Relaxed structures from a DFT study of interstitial F near the interface of amorphous HfO2 on amorphous In3GaZn2O8

They can include metastable forms and reference structures, such as a clean host or a free molecule. Learned potentials proposed many of the starting structures, and made any amorphous part.

A periodic cell (FGa10Hf40In30O160Zn20, charge -1), relaxed in r2SCAN:
261
Lattice="11 0 0 0 11 0 0 0 26.6804" pbc="T T T"
O 7.939 0.954 0.045
O 5.255 3.423 0.038
In 1.636 9.236 0.284
O 4.391 5.878 0.465
O 3.657 0.384 0.65
Ga 0.86 4.109 0.706
O 3.335 8.24 0.813
O 10.474 5.47 0.912
In 9.682 1.867 0.959
Zn 4.705 1.924 1.061
O 0.257 7.836 1.163
O 7.462 9.631 1.426
O 7.054 5.435 1.473
In 9.682 9.401 1.815
O 0.565 2.686 1.93
In 4.589 9.713 1.947
O 0.798 10.272 1.906
Zn 5.746 4.136 2.005
O 1.923 5.094 1.972
Zn 6.966 7.664 1.981
Zn 7.234 0.48 2.113
In 3.605 6.566 2.231
In 1.853 1.029 2.311
O 6.274 2.244 2.438
In 8.849 5.239 2.411
Ga 0.654 6.448 2.396
O 8.835 7.476 2.387
O 9.253 0.401 2.472
O 3.484 2.295 2.635
O 9.075 3.166 2.789
O 5.24 7.8 2.858
O 1.999 7.339 3.339
O 3.084 10.484 3.285
Zn 3.007 3.947 3.436
O 4.648 5.054 3.41
O 5.781 10.755 3.429
O 10.556 5.739 3.699
Zn 4.382 1.03 3.889
Zn 7.559 2.444 3.896
In 1.528 9.241 3.868
In 10.943 3.514 4.003
O 10.364 9.203 3.99
O 0.678 1.367 4.269
O 7.891 5.615 4.323
In 9.917 0.218 4.524
In 9.179 7.432 4.562
In 5.744 6.516 4.69
O 7.944 0.686 4.91
O 1.826 3.917 4.933
O 7.185 8.078 4.917
In 6.579 9.954 5.266
O 3.546 1.452 5.534
O 7.01 3.063 5.67
O 9.766 3.631 5.705
O 3.832 6.874 5.762
Ga 8.058 4.612 5.88
O 1.851 9.137 5.925
In 1.555 1.373 6.222
In 2.589 5.26 6.334
O 6.249 5.428 6.389
O 4.718 9.727 6.352
O 10.7 0.117 6.515
O 9.838 7.935 6.49
Ga 3.4 8.427 6.646
Ga 4.238 0.432 6.915
In 7.623 1.417 6.935
Zn 5.451 3.548 6.891
Zn 0.224 9.2 6.953
O 7.439 10.345 7.172
O 5.571 1.553 7.453
O 8.738 5.319 7.49
O 0.959 5.579 7.516
O 3.777 4.166 7.577
In 10.519 4.013 7.704
O 2.684 0.379 7.867
Ga 9.095 7.084 7.897
O 0.836 2.339 7.953
O 9.046 2.306 8.108
Zn 6.448 6.001 8.172
O 3.007 8.078 8.466
In 10.33 0.596 8.568
O 7.511 7.587 8.737
O 6.337 4.013 8.826
O 0.498 9.743 8.855
Zn 1.37 6.708 9.035
In 7.019 9.709 9.083
O 10.336 7.034 9.268
Zn 2.098 2.043 9.395
Zn 5.417 1.309 9.454
In 2.607 9.935 9.465
In 4.35 4.426 9.612
O 4.903 10.386 9.589
O 7.275 1.126 9.743
O 9.063 10.03 9.723
In 8.012 3.316 9.787
O 10.021 4.24 9.82
O 5.341 6.367 9.773
O 3.98 2.422 9.918
O 2.674 5.651 10.208
Ga 10.487 8.789 10.263
O 10.437 1.227 10.523
In 3.765 7.367 10.648
O 2.275 0.509 10.747
O 1.258 7.921 10.72
Ga 9.769 5.915 10.786
In 6.99 7.074 11.038
O 6.578 9.093 11.122
O 1.645 3.013 11.187
O 7.98 5.262 11.178
In 8.562 0.544 11.272
O 9.135 7.669 11.346
In 10.607 3.056 11.643
O 3.464 9.152 11.574
Ga 5.095 10.13 11.572
O 8.489 2.681 11.795
Zn 0.749 0.38 11.871
In 3.545 1.942 11.961
O 4.057 4.085 12.078
In 2.043 4.848 12.087
O 10.807 9.684 12.065
O 5.409 0.895 12.227
O 10.864 5.261 12.167
O 5.255 6.817 12.459
In 1.366 8.337 12.777
Zn 8.084 4.238 12.922
O 8.052 10.658 13.039
In 9.131 8.779 13.132
O 10.796 1.497 13.162
Ga 4.986 5.154 13.22
O 2.27 6.486 13.416
O 2.592 0.984 13.566
O 5.181 9.846 13.628
O 6.407 4.159 13.771
O 1.212 3.89 13.933
O 10.692 7.56 13.92
Zn 5.818 8.026 13.943
O 7.674 7.642 14.014
Hf 6.352 0.409 14.205
Zn 3.378 10.361 14.34
O 9.269 4.619 14.393
Hf 0.075 5.644 14.382
Zn 9.777 0.704 14.695
Hf 1.18 2.03 14.701
O 2.254 8.771 14.677
O 4.324 5.308 14.968
O 5.219 1.94 15.07
O 8.071 0.432 15.395
Hf 3.12 6.97 15.366
O 0.472 10.925 15.363
Zn 8.301 6.71 15.543
O 10.429 2.401 15.68
Hf 5.83 3.912 15.746
O 4.892 7.974 15.653
O 1.528 5.843 15.927
O 5.821 10.733 16.114
O 2.47 2.397 16.224
O 10.036 5.978 16.245
O 7.513 2.827 16.344
O 3.094 10.748 16.273
Hf 9.29 3.892 16.398
O 6.947 5.465 16.379
Hf 1.359 9.742 16.662
Hf 4.347 1.206 16.826
O 7.678 7.949 17.027
Hf 5.835 8.93 17.167
Hf 7.827 0.948 17.315
O 4.685 3.416 17.334
O 2.514 7.843 17.286
O 10.814 8.304 17.373
O 0.146 4.104 17.59
Hf 0.657 6.438 17.691
O 9.514 10.691 17.657
Hf 2.03 3.325 17.919
O 8.641 4.657 18.184
O 5.958 1.267 18.256
O 9.257 2.08 18.256
Hf 9.056 8.812 18.338
Hf 7.083 6.011 18.356
O 5.322 7.363 18.379
O 4.523 9.906 18.462
O 7.261 10.045 18.491
O 1.306 10.692 18.454
O 3.383 1.879 18.669
O 2.2 5.176 18.735
O 0.911 2.151 19.15
Hf 10.512 0.56 19.232
Hf 3.622 8.146 19.311
Hf 5.261 2.961 19.425
Hf 10.064 3.691 19.417
O 6.007 4.79 19.383
O 10.684 5.879 19.494
O 8.342 7.192 19.496
O 1.49 7.713 19.704
O 10.045 9.479 19.998
Hf 5.974 10.71 20.028
Hf 2.543 0.657 20.098
O 6.864 2.306 20.433
O 3.63 6.577 20.625
O 4.544 0.988 20.721
O 9.816 1.954 20.711
O 8.707 4.502 20.695
Hf 1.555 5.796 20.65
O 2.756 9.678 20.687
O 5.156 9.03 20.776
O 0.672 0.176 20.992
O 0.495 4.029 21.023
O 4.338 3.589 21.144
Hf 9.335 6.343 21.145
Hf 0.743 9.061 21.194
O 7.379 10.61 21.432
O 2.344 1.892 21.743
Hf 7.568 3.344 21.926
O 0.15 6.977 21.873
Hf 0.342 2.164 22.049
Hf 4.458 5.401 22.144
O 8.108 7.652 22.118
O 6.478 5.02 22.404
O 2.352 5.573 22.532
Hf 4.037 8.983 22.496
Hf 4.196 2.056 22.722
O 2.055 8.481 22.752
Hf 8.272 9.553 22.762
O 5.152 7.228 22.884
O 10.297 9.43 22.857
O 8.909 5.385 23.024
O 4.258 10.902 23.096
O 6.261 2.252 23.208
O 8.945 2.603 23.286
O 0.411 0.809 23.638
O 4.139 4.002 23.678
Hf 7.179 6.564 23.657
O 0.494 3.302 23.775
Hf 1.525 6.832 23.853
O 7.179 8.662 24.297
O 8.631 10.895 24.375
Hf 9.729 4.217 24.496
O 3.243 1.711 24.595
O 3.935 8.88 24.591
Hf 7.556 1.704 24.724
Hf 10.75 10.246 24.744
O 0.082 5.811 24.868
O 5.758 5.87 25.042
O 6.051 0.388 25.149
O 3.031 6.388 25.068
Hf 1.206 1.935 25.169
O 0.569 8.297 25.184
Hf 4.045 10.824 25.229
O 8.519 6.197 25.386
O 1.886 10.586 25.391
O 8.025 3.526 25.487
Hf 3.935 4.484 25.621
Hf 4.69 7.527 25.91
Hf 7.318 9.896 26.053
O 10.856 0.7 26.241
O 10.626 3.216 26.178
O 2.222 3.576 26.223
Hf 10.149 7.061 26.186
O 9.376 9.085 26.246
Zn 7.013 4.977 26.297
F 6.726 7.629 26.639
O 5.301 9.515 26.572

A periodic cell (FGa10Hf40In30O160Zn20, charge -1), relaxed in r2SCAN:
261
Lattice="11 0 0 0 11 0 0 0 26.6804" pbc="T T T"
O 7.931 0.995 0.053
In 1.788 9.208 0.151
O 4.372 5.792 0.351
O 4.681 0.203 0.687
Ga 0.842 4.068 0.722
O 3.592 8.299 0.842
O 10.47 5.427 0.876
In 9.671 1.804 0.984
Zn 5.016 2.024 1.04
O 0.415 7.758 1.06
O 6.941 9.613 1.293
O 7.06 5.366 1.508
In 9.844 9.366 1.777
In 1.986 0.948 1.932
O 0.602 2.585 1.892
O 1.945 5.051 1.947
Zn 6.981 7.536 1.856
O 0.854 10.164 1.869
Zn 7.194 0.427 2.068
In 3.71 6.534 2.144
In 4.835 9.622 2.062
O 8.861 7.517 2.265
O 9.191 0.261 2.444
In 8.916 5.213 2.374
Ga 0.75 6.445 2.385
O 3.561 2.254 2.456
O 6.397 2.297 2.513
Zn 5.954 4.156 2.475
O 9.155 3.13 2.788
O 5.341 7.686 2.938
O 3.154 10.502 3.116
Zn 3.004 3.862 3.325
O 2.116 7.329 3.29
O 4.61 5.044 3.497
O 5.859 10.805 3.585
O 10.59 5.778 3.655
Zn 4.345 1.014 3.829
In 1.64 9.249 3.798
Zn 7.711 2.359 3.955
In 10.998 3.437 3.996
O 10.453 9.143 3.958
O 0.676 1.344 4.275
O 7.916 5.606 4.269
In 9.989 0.141 4.512
In 9.235 7.418 4.52
In 5.765 6.575 4.746
O 1.872 3.914 4.864
O 8.071 0.685 4.978
O 7.279 8.082 4.98
In 6.664 9.959 5.335
O 3.544 1.424 5.494
O 7.062 3.067 5.673
O 9.808 3.67 5.683
O 3.861 6.884 5.801
Ga 8.1 4.628 5.855
O 1.91 9.175 5.876
In 1.564 1.326 6.208
In 2.62 5.243 6.277
O 6.3 5.434 6.38
O 4.769 9.716 6.382
O 10.732 0.076 6.532
O 9.9 7.919 6.465
Ga 3.425 8.443 6.657
Ga 4.265 0.435 6.877
Zn 5.49 3.553 6.864
Zn 0.286 9.18 6.937
In 7.659 1.435 6.968
O 7.496 10.364 7.222
O 5.592 1.556 7.43
O 3.811 4.165 7.538
O 8.767 5.328 7.477
O 1.006 5.568 7.489
In 10.553 4.017 7.691
O 2.724 0.379 7.856
O 0.863 2.333 7.934
Ga 9.125 7.098 7.872
O 9.092 2.322 8.116
Zn 6.498 5.996 8.172
O 3.012 8.093 8.471
In 10.358 0.586 8.566
O 7.544 7.594 8.728
O 6.361 4.017 8.811
O 0.532 9.734 8.856
Zn 1.388 6.705 9.012
In 7.043 9.706 9.106
O 10.362 7.04 9.249
Zn 5.432 1.319 9.434
Zn 2.116 2.058 9.382
In 2.637 9.957 9.461
In 4.364 4.437 9.573
O 4.929 10.397 9.599
O 7.294 1.151 9.735
O 9.089 10.037 9.736
In 8.038 3.332 9.779
O 10.049 4.256 9.812
O 5.36 6.375 9.757
O 3.999 2.437 9.909
O 2.692 5.652 10.19
Ga 10.514 8.787 10.258
O 10.46 1.237 10.516
In 3.775 7.376 10.625
O 2.292 0.527 10.743
O 1.262 7.892 10.735
Ga 9.79 5.928 10.771
In 7.001 7.072 11.041
O 6.586 9.09 11.135
O 1.657 3.027 11.178
O 7.998 5.268 11.165
In 8.583 0.564 11.267
O 9.153 7.676 11.33
In 10.622 3.067 11.635
O 3.473 9.158 11.564
Ga 5.102 10.14 11.57
O 8.506 2.696 11.789
Zn 0.764 0.39 11.869
In 3.552 1.959 11.955
O 4.05 4.094 12.082
In 2.046 4.866 12.073
O 10.825 9.693 12.063
O 5.414 0.907 12.224
O 10.87 5.271 12.166
O 5.247 6.824 12.445
In 1.366 8.34 12.779
Zn 8.091 4.25 12.912
O 8.051 10.671 13.027
In 9.132 8.794 13.111
O 10.793 1.505 13.157
Ga 4.986 5.164 13.209
O 2.255 6.487 13.432
O 2.589 0.998 13.562
O 5.178 9.862 13.635
O 6.407 4.166 13.752
O 1.208 3.9 13.926
O 10.682 7.569 13.923
Zn 5.812 8.037 13.923
O 7.668 7.639 13.964
Hf 6.344 0.43 14.192
Zn 3.37 10.378 14.344
O 9.264 4.638 14.391
Hf 0.074 5.651 14.382
Zn 9.768 0.722 14.695
Hf 1.17 2.043 14.692
O 2.249 8.782 14.681
O 4.325 5.322 14.961
O 5.202 1.961 15.051
O 8.054 0.451 15.376
Hf 3.107 6.97 15.364
O 0.464 10.939 15.357
Zn 8.304 6.717 15.494
O 4.876 7.987 15.627
O 10.418 2.42 15.679
Hf 5.823 3.921 15.725
O 1.519 5.841 15.943
O 5.814 10.779 16.131
O 2.457 2.416 16.218
O 10.023 5.991 16.249
O 7.495 2.83 16.337
O 6.968 5.466 16.338
O 3.088 10.771 16.281
Hf 9.269 3.907 16.4
Hf 1.351 9.754 16.648
Hf 4.331 1.252 16.82
O 7.641 7.968 16.972
Hf 5.801 8.944 17.145
Hf 7.782 0.954 17.302
O 4.679 3.427 17.312
O 2.509 7.849 17.285
O 10.803 8.32 17.352
O 0.114 4.113 17.599
O 9.476 10.716 17.615
Hf 0.636 6.449 17.701
Hf 1.994 3.346 17.909
O 8.615 4.657 18.19
O 5.927 1.291 18.294
O 9.209 2.085 18.269
Hf 7.075 6.032 18.305
Hf 9.023 8.835 18.271
O 5.301 7.377 18.361
O 1.262 10.694 18.443
O 4.488 9.888 18.471
O 7.215 10.047 18.463
O 3.36 1.917 18.669
O 2.182 5.186 18.746
O 0.883 2.147 19.119
Hf 10.462 0.576 19.216
O 5.973 4.836 19.317
Hf 3.587 8.119 19.295
Hf 5.226 3.029 19.439
Hf 10.032 3.683 19.433
O 8.346 7.21 19.429
O 10.656 5.86 19.499
O 1.448 7.695 19.673
O 9.963 9.517 19.951
Hf 5.885 10.706 19.983
Hf 2.487 0.687 20.064
O 6.81 2.444 20.486
O 2.701 9.694 20.624
O 4.494 0.993 20.74
O 9.816 1.95 20.715
O 8.692 4.514 20.713
Hf 1.502 5.788 20.665
O 3.603 6.603 20.671
O 5.083 9.014 20.822
O 0.631 0.183 20.977
O 0.485 3.996 21.033
O 4.279 3.684 21.148
Hf 9.27 6.363 21.11
Hf 0.669 9.077 21.122
O 7.302 10.656 21.342
O 2.303 1.894 21.726
O 0.065 7.011 21.838
Hf 7.476 3.48 21.985
O 7.962 7.608 22.03
Hf 0.318 2.142 22.085
Hf 4.375 5.468 22.238
O 6.399 5.218 22.353
Hf 3.876 9.109 22.44
O 2.24 5.661 22.557
Hf 8.197 9.511 22.604
Hf 4.155 2.08 22.707
O 1.911 8.584 22.697
O 10.176 9.47 22.73
O 8.869 5.387 23.06
O 6.191 2.389 23.236
O 4.275 10.871 23.178
O 8.884 2.652 23.291
O 4.665 7.439 23.283
O 4 4.014 23.63
O 0.524 0.662 23.723
O 0.442 3.242 23.798
Hf 7.288 6.555 23.795
Hf 1.441 6.957 23.853
O 7.47 8.566 24.275
O 8.497 10.914 24.289
O 3.187 1.714 24.507
Hf 9.74 4.207 24.534
Hf 10.411 10.265 24.686
Hf 7.492 1.81 24.759
O 0.001 5.898 24.834
O 5.713 5.812 24.906
O 6.044 0.529 25.134
O 2.828 6.308 25.1
O 3.013 9.103 25.058
O 0.377 8.453 25.15
Hf 1.193 1.858 25.265
Hf 4.066 10.928 25.356
O 8.047 3.59 25.532
O 8.472 6.191 25.482
O 5.35 9.288 25.513
Hf 3.874 4.39 25.602
Hf 4.477 7.478 25.641
Hf 7.189 9.912 25.943
O 10.76 0.548 26.185
O 10.616 3.127 26.193
Hf 10.097 7.089 26.222
O 2.195 3.508 26.252
Zn 6.777 4.869 26.342
O 5.35 3.296 26.372
O 9.218 9.084 26.367
O 2.26 0.385 26.484
F 6.418 7.511 26.656

A periodic cell (FGa10Hf40In30O160Zn20, charge -1), relaxed in r2SCAN:
261
Lattice="11 0 0 0 11 0 0 0 26.6804" pbc="T T T"
F 8.107 7.488 0.165
O 4.337 5.808 0.332
In 1.623 9.258 0.277
O 4.902 0.184 0.576
Ga 0.785 4.136 0.725
O 3.35 8.262 0.719
In 9.614 1.855 0.943
O 10.395 5.485 0.881
Zn 4.971 2.01 1.116
O 0.195 7.812 1.138
O 7.009 5.392 1.458
O 7.478 9.631 1.496
Zn 6.941 7.56 1.804
O 0.539 2.662 1.897
O 1.882 5.107 1.946
In 9.635 9.38 1.893
In 4.77 9.554 1.873
O 0.678 10.244 1.902
In 1.831 0.993 2.005
In 3.607 6.553 2.11
Zn 7.186 0.454 2.17
O 3.492 2.217 2.448
In 8.846 5.29 2.423
Ga 0.645 6.477 2.418
O 9.208 0.44 2.485
O 6.36 2.316 2.535
Zn 5.933 4.187 2.46
O 8.771 7.495 2.581
O 9.091 3.205 2.766
O 5.277 7.695 2.843
O 3.089 10.458 2.951
Zn 2.974 3.855 3.315
O 2.029 7.39 3.255
O 4.554 5.06 3.45
O 5.773 10.716 3.476
O 10.563 5.73 3.709
Zn 4.256 0.896 3.799
In 1.531 9.301 3.766
Zn 7.699 2.425 3.97
In 10.951 3.486 3.992
O 10.36 9.21 4.031
O 0.682 1.353 4.244
O 7.808 5.564 4.311
In 9.931 0.226 4.517
In 9.139 7.44 4.639
In 5.699 6.552 4.728
O 1.851 3.908 4.854
O 7.965 0.681 4.952
O 7.155 8.042 5.106
In 6.584 9.953 5.288
O 3.5 1.361 5.468
O 7.005 3.059 5.704
O 9.746 3.616 5.682
O 3.774 6.889 5.709
O 1.853 9.281 5.818
Ga 8.033 4.615 5.895
In 1.531 1.29 6.204
In 2.575 5.243 6.272
O 4.707 9.715 6.337
O 6.217 5.439 6.417
O 10.672 0.106 6.517
O 9.864 7.917 6.53
Ga 3.343 8.455 6.568
Ga 4.218 0.416 6.887
Zn 5.441 3.556 6.899
Zn 0.252 9.204 6.919
In 7.602 1.413 6.969
O 7.422 10.347 7.199
O 5.533 1.553 7.435
O 8.752 5.304 7.487
O 0.966 5.548 7.493
O 3.754 4.171 7.553
In 10.531 3.99 7.68
O 2.694 0.352 7.891
O 0.835 2.304 7.935
Ga 9.109 7.055 7.924
O 9.044 2.314 8.111
Zn 6.359 6.045 8.192
O 2.885 8.076 8.325
In 10.321 0.588 8.555
O 6.305 4.053 8.838
O 7.513 7.554 8.764
O 0.478 9.747 8.832
Zn 1.442 6.735 8.978
In 7.003 9.678 9.088
Zn 2.131 1.955 9.343
O 10.378 7.021 9.276
Zn 5.389 1.289 9.427
In 2.612 9.823 9.489
In 4.301 4.448 9.585
O 4.923 10.36 9.606
O 7.255 1.16 9.72
O 9.042 10.019 9.723
In 7.993 3.335 9.766
O 10.023 4.234 9.81
O 5.267 6.416 9.832
O 3.976 2.428 9.908
O 2.635 5.646 10.233
Ga 10.494 8.792 10.237
O 10.422 1.198 10.514
O 2.296 0.453 10.733
O 1.317 8.008 10.694
Ga 9.784 5.904 10.773
In 7 7.066 11.007
In 3.742 7.224 11.042
In 8.527 0.54 11.245
O 1.643 2.961 11.192
O 7.989 5.255 11.173
O 6.623 9.095 11.164
O 9.151 7.656 11.334
In 10.595 3.029 11.592
O 3.51 9.153 11.636
Ga 5.124 10.122 11.571
Zn 0.751 0.379 11.836
O 8.482 2.673 11.774
In 3.549 1.914 11.937
O 4.053 4.073 12.085
In 2.026 4.792 12.101
O 10.799 9.688 12.062
O 5.421 0.883 12.238
O 10.865 5.244 12.169
O 5.361 6.775 12.529
In 1.361 8.362 12.77
Zn 8.048 4.21 12.896
O 8.075 10.685 13.046
O 10.814 1.497 13.148
In 9.137 8.786 13.102
O 2.543 6.577 13.208
Ga 4.979 5.11 13.25
O 2.609 0.983 13.569
O 5.216 9.847 13.676
O 6.395 4.106 13.79
O 10.723 7.523 13.87
O 1.222 3.915 13.952
O 7.721 7.673 14.048
Zn 5.87 8.037 13.98
Hf 6.365 0.417 14.212
Zn 3.39 10.361 14.332
O 9.223 4.585 14.386
Hf 10.997 5.606 14.358
Zn 9.784 0.686 14.668
Hf 1.181 2.022 14.681
O 2.251 8.772 14.667
O 4.312 5.29 14.989
O 5.207 1.928 15.086
Hf 3.142 6.99 15.332
O 8.083 0.436 15.395
O 0.488 10.919 15.363
Zn 8.293 6.708 15.559
O 10.431 2.387 15.662
O 4.906 7.971 15.671
Hf 5.816 3.899 15.765
O 1.504 5.901 15.821
O 2.469 2.363 16.213
O 10.019 5.962 16.223
O 5.862 10.757 16.169
O 3.125 10.714 16.285
O 7.494 2.814 16.36
Hf 9.277 3.859 16.385
O 6.925 5.471 16.365
Hf 1.375 9.731 16.663
Hf 4.351 1.198 16.841
O 7.664 7.955 17.026
Hf 5.831 8.934 17.193
Hf 7.803 0.924 17.315
O 4.649 3.406 17.338
O 2.51 7.825 17.264
O 10.815 8.291 17.362
O 0.164 4.102 17.551
Hf 0.669 6.422 17.634
O 9.5 10.69 17.649
Hf 2.047 3.314 17.894
O 8.658 4.665 18.144
O 9.245 2.078 18.247
O 5.957 1.276 18.298
Hf 7.097 6.008 18.336
Hf 9.058 8.812 18.322
O 5.333 7.386 18.422
O 4.521 9.905 18.515
O 7.248 10.034 18.521
O 1.3 10.675 18.462
O 3.375 1.871 18.668
O 2.208 5.182 18.694
O 0.905 2.145 19.111
Hf 10.5 0.566 19.227
O 6.005 4.791 19.328
Hf 5.254 2.98 19.445
Hf 10.073 3.674 19.392
Hf 3.634 8.153 19.368
O 10.702 5.866 19.461
O 8.365 7.187 19.467
O 1.515 7.718 19.717
O 10.029 9.49 19.982
Hf 5.934 10.703 20.046
Hf 2.52 0.675 20.091
O 6.838 2.374 20.5
O 8.664 4.479 20.604
Hf 1.556 5.778 20.615
O 3.652 6.565 20.629
O 4.533 1.027 20.72
O 9.835 1.954 20.707
O 2.739 9.711 20.714
O 5.101 9.036 20.893
O 0.654 0.185 20.995
O 0.483 4.011 21.012
O 4.307 3.676 21.138
Hf 9.334 6.295 21.09
Hf 0.724 9.069 21.168
O 7.35 10.594 21.418
O 2.325 1.934 21.709
O 0.132 6.97 21.843
Hf 7.571 3.42 21.972
Hf 0.344 2.154 22.081
O 8.08 7.556 22.075
Hf 4.421 5.483 22.203
O 6.434 5.117 22.398
O 2.296 5.603 22.503
Hf 3.926 9.139 22.589
Hf 4.185 2.142 22.673
Hf 8.248 9.462 22.684
O 1.985 8.557 22.78
O 10.256 9.392 22.779
O 8.914 5.23 22.91
O 4.234 0.037 23.113
O 6.221 2.301 23.246
O 4.83 7.358 23.232
O 8.921 2.549 23.296
O 4.092 4.065 23.645
O 0.667 0.688 23.698
Hf 7.335 6.468 23.744
O 0.474 3.257 23.793
Hf 1.411 6.856 23.793
O 8.645 10.872 24.237
O 7.42 8.501 24.333
Hf 9.69 4.181 24.54
O 3.271 1.835 24.587
Hf 7.527 1.62 24.693
Hf 10.561 10.279 24.673
O 0.007 5.892 24.848
O 3.72 9.187 24.802
O 6.169 0.069 24.987
O 2.859 6.31 25.017
O 5.856 5.883 25.054
O 0.612 8.463 25.19
Hf 4.135 0.086 25.294
Hf 1.203 1.933 25.253
O 8.592 5.894 25.25
O 8.03 3.398 25.524
Hf 3.858 4.366 25.614
Hf 4.532 7.42 25.602
O 10.818 0.677 26.14
Hf 7.402 9.768 26.103
O 10.609 3.195 26.19
Hf 10.044 7.113 26.201
O 9.493 9.288 26.241
O 2.172 3.547 26.291
Zn 6.835 4.705 26.341
O 2.318 0.271 26.447
O 5.306 3.258 26.403
O 5.806 8.582 26.643
O 7.923 0.898 26.673
